1. Cs2S2 (dicesium disulfide) [Immm]: DFT-r2SCAN G 4 GPa, Young's modulus 10 GPa
2. LiTa3O8 [C2/c]: DFT-r2SCAN G 69 GPa, Young's modulus 174 GPa